Calculated properties

formula & symmetry & case & functional & remark & substitution energy E_sub [eV] \\
\hline
tetragonal ZnSnBi2 & I-42d & point defect Sc(Sn), 1 out of 8 & DFT (PBEsol) & - & 0.01 \\
monoclinic Sr3GaSb3 & P21/c & point defect Si(Ga) (site 1 of 2), 1 out of 8 & MACE-MPA-0 (machine-learned potential) & - & 0.91 \\
B2 TiRu & Pm-3m & point defect Ni(Ru), 1 out of 16 & HSE06 hybrid DFT & - & 2.00 \\
Ca2RuAg3O6 & C2/m & Zn substituting for Ag (3-fold site), 1 in 9 & DFT (PBEsol) & not the ground state & -1.49 \\
monoclinic MgInAlO4 & Cm & point defect Si(Al) (4-fold site), 1 out of 4 & r2SCAN meta-GGA & - & 2.58 \\
BaAl2O4 & P6322 & S substituting for O (5-fold site), 1 in 24 & r2SCAN+rVV10 & - & 3.51 \\
tetragonal Ag6InSb & P4/mmm & point defect Li(Ag) (next to 8 Ag, 2 In and 2 Sb), 1 out of 24 & DFT (PBEsol) & - & -0.75 \\
orthorhombic FrTl3I4 & Cmmm & point defect In(Tl) (site 1 of 2), 1 out of 12 & r2SCAN+rVV10 & doubtful: it includes the strain energy of another functional's geometry & 0.50 \\
trigonal Y3NiIn2Ga3 & P31m & point defect Al(Ga), 1 out of 9 & r2SCAN meta-GGA & - & -0.06 \\
orthorhombic Zn2SnSiN4 & Pmn21 & point defect Bi(Si), 1 out of 4 & r2SCAN+rVV10 & - & 6.84 \\
alpha-Ta2C & P-3m1 & Re substituting for Ta, 1 in 18 & DFT (PBEsol) & - & 1.14 \\
ZnAl2O4 spinel & Fd-3m & Be substituting for Zn, 1 in 8 & HSE06 hybrid DFT & doubtful: it includes the strain energy of another functional's geometry & -1.71 \\
trigonal Hf2TiSSe5 & P3m1 & point defect Cl(S), 1 out of 4 & r2SCAN+D3(BJ)-ATM+SOC & doubtful: it includes the strain energy of another functional's geometry & 0.13 \\
chalcopyrite CdGeP2 & I-42d & point defect Se(Ge), 1 out of 8 & optPBE-vdW & - & 2.19 \\
monoclinic WP2 & C2/m & point defect Sb(W), 1 out of 12 & HSE06 hybrid DFT & doubtful: it includes the strain energy of another functional's geometry & 5.07 \\
trigonal In5GaAs4Sb2 & P3m1 & point defect Ge(As) (site 1 of 4), 1 out of 12 & DFT (PBEsol) & - & 0.96 \\
MgHg2Zn3Te6 & P3m1 & In substituting for Hg (site 2 of 2), 1 in 8 & DFT (PBEsol) & doubtful & 0.27 \\
rhombohedral Ba3W2O9 & R-3c & point defect Sb(W), 1 out of 4 & AM05 & doubtful: it includes the strain energy of another functional's geometry & 5.47 \\
trigonal MgZrSb2 & P-3m1 & point defect Cu(Mg), 1 out of 9 & r2SCAN+SOC & - & 1.40 \\
CdSnPSb & I212121 & V substituting for Sn, 1 in 8 & DFT (PBEsol) & - & 0.86 \\
HgZn4Te5 & I-4m2 & As substituting for Te (site 1 of 3), 1 in 25 & PET-OMat-S+D3(BJ) (machine-learned potential) & - & 0.80 \\
cubic Ti4Cu2O & Fd-3m & point defect P(O), 1 out of 4 & r2SCAN meta-GGA & - & 4.51 \\
MnGa4 & R-3m & Hf substituting for Mn, 1 in 6 & r2SCAN meta-GGA & doubtful: it includes the strain energy of another functional's geometry & 1.33 \\
monoclinic Cu5Si & Cm & point defect Al(Si), 1 out of 6 & DFT (PBEsol) & - & -0.38 \\
LuCuIn & P31m & Zr substituting for Lu, 1 in 9 & MACE-MPA-0 (machine-learned potential) & doubtful: it relaxed to a cell whose proportions differ from the given one's by over 8% & 0.56 \\
monoclinic Co2NiCu3Al6 & Cm & point defect Zn(Cu) (site 2 of 3), 1 out of 9 & DFT (PBEsol) & - & 0.72 \\
orthorhombic BaAu2SnS4 & I222 & point defect P(S), 1 out of 16 & DFT (PBEsol) & - & 1.31 \\
tetragonal CrRuIr6 & P4/mmm & point defect Co(Ir) (site 1 of 2), 1 out of 24 & DFT (PBEsol) & - & 0.36 \\
cubic Sc3SnO & Pm-3m & point defect H(O), 1 out of 8 & OFR2 & doubtful: it includes the strain energy of another functional's geometry & 4.58 \\
Y2TaNbO8 & Cm & V substituting for Ta, 1 in 4 & r2SCAN meta-GGA & doubtful: the cell isn't fully relaxed & 2.53 \\
Ba2InTaO6 & Fm-3m & Sc substituting for Ba, 1 in 8 & r2SCAN meta-GGA & doubtful: it includes the strain energy of another functional's geometry & 2.85 \\
TaS4 & C2/c & Se substituting for S (site 4 of 4), 1 in 32 & MS1 & doubtful: it includes the strain energy of another functional's geometry & 0.15 \\